methylated a-SiO2 slab modeling SiOCH, bearing 2.8 Si-CH3 groups and 1.4 OH groups per nm², inhibitor layer of aniline (bound by aniline → C6H6N* + H*, opening a bond of the surface), 1.45 nm² cell by HSE06-D3(BJ)//r2SCAN+rVV10 (remark: r2SCAN+rVV10 missed its lab check on layers' densities and losses; one patch of a glass that a learned potential made; sensitive to the site; the slab may have a lower form; this layer may not form) => areal density at saturation (limit: no sites left, or further molecules bound more than 0.8 eV less strongly than the first) 3.4 molecules per nm²
a-HfO2 (6.7 OH/nm²), inhibitor layer of hexafluoroacetylacetone (enol) (bound by Hhfac + OH* → C5HO2F6* + H2O), 1.19 nm² cell by ωB97M-V//r2SCAN+rVV10 (remark: r2SCAN+rVV10 missed its lab check on layers' densities and losses; one patch of a glass that a learned potential made) => areal density at saturation (limit: no sites left, or further molecules bound more than 0.6 eV less strongly than the first) 2.5 molecules per nm²